Calculated properties

Within MN15-L, S2Se2Te2Zr3 (space group Cm, No. 8) is found to have a density of states within about 0.4 eV of the Fermi level of 0.198 states/eV per atom.